| Formula | Symmetry | Case | Theory | Remark | Result |
|---|---|---|---|---|---|
| Ti3MoN2 | C2/m | (110) surface, 11.3 Å film | PBEsol | - | work function Φ 3.39 eV |
| InSiTe3 | P-31m, #162 | Mo atom occupying a Te lattice site, substituted fraction x = 1/18 | EV93 | doubtful: the moment doesn't fit the electron count, so bands are partly filled on this k-mesh | total magnetization of the cell 2.255 μB; largest atomic spin magnetic moment 1.721 μB |
| antiperovskite SnCa3O | - | C atom occupying an O lattice site, substituted fraction x = 1/8 | SCAN | doubtful: the moment doesn't fit the electron count, so bands are partly filled on this k-mesh | total magnetization of the cell 1.25 μB; largest atomic spin magnetic moment 0.137 μB |
| ordered GaAs0.75Sb0.25 | Pmm2, #25 | neutral missing As atom (site 1 of 2), 32-atom supercell, referenced to the pure elements | PBEsol | - | energy of formation 3.07 eV |
| Ca-Ag compound CaAg2 | Imma, #74 | Zr atom occupying a Ca lattice site, substituted fraction x = 1/8 | r2SCAN+SOC | doubtful: it includes the strain energy of another functional's geometry | substitutional energy 1.77 eV |
| Rb2OsF6 | P-3m1 | neutral F interstitial, 27-atom cell | r2SCAN | doubtful: the cells may differ in a second way, such as a distortion that only some of them made, so their differences needn't come from the stated change | mean density of states in a window of roughly ±0.4 eV centred on E_F 0.161 states/eV per atom |
| manganese iodide MnI4 | P-1, #2 | - | HSE06 | doubtful | theoretical largest energy gap near the Fermi level 0.222 eV; theoretical highest occupied to lowest unoccupied eigenvalue gap 0.222 eV |
| rock-salt ScS | Fm-3m, #225 | As atom occupying a Sc lattice site, substituted fraction x = 1/16 | r2SCAN | - | mean density of states in a window of roughly ±0.4 eV centred on E_F 0.635 states/eV per atom |
| scandium oxide Sc6O5 | C2/m, #12 | - | HISS | - | mean density of states in a window of roughly ±0.4 eV centred on E_F 0.396 states/eV per atom |
| hafnium tantalum titanium selenide HfTa2TiSe8 | Cm, #8 | 2D slab, 2 layers thick | r2SCAN+D3(BJ) | - | work function Φ 5.10 eV |
| ordered Mg0.5Zn0.5O | Cmmm, #65 | N atom occupying an O lattice site (site 3 of 4), substituted fraction x = 1/12 | r2SCAN | doubtful: the moment doesn't fit the electron count, so bands are partly filled on this k-mesh | total magnetization of the cell 0.875 μB; largest atomic spin magnetic moment 0.376 μB |
| Rh-Pt compound Rh2Pt | I4/mmm, #139 | (001) face, film thickness 11.5 Å | HSE12 | - | mean density of states in a window of roughly ±0.2 eV centred on E_F 0.958 states/eV per atom |
| Ti3Co3RuAl | C2221 | - | r2SCAN+rVV10 | - | mean density of states in a window of roughly ±0.4 eV centred on E_F 0.394 states/eV per atom; DOS spin polarization near E_F 79.50 %; largest atomic spin magnetic moment 1.213 μB |
| YMn2Pd9 | P4/mmm | Li substituting for Pd (site 2 of 4), 1 in 18 | PBEsol | not the ground state | mean density of states in a window of roughly ±0.4 eV centred on E_F 0.678 states/eV per atom; DOS spin polarization near E_F 7.12 %; total magnetization of the cell 16.74 μB; largest atomic spin magnetic moment 3.896 μB |
| YNi4ZnSn2 | R-3m | - | r2SCAN | - | unit-cell parameter a 4.217 Å; lattice constant c 24.70 Å; crystallographic density D_x 8.204 g/cc; nearest-neighbor distance averaged over all atoms 2.525 Å; shortest interatomic distance d_min 2.376 Å |
| InAuPt2La3Mg2 | Amm2, #38 | neutral La self-interstitial, cell size N_atoms = 36 | HSE06 | - | mean density of states in a window of roughly ±0.4 eV centred on E_F 0.520 states/eV per atom |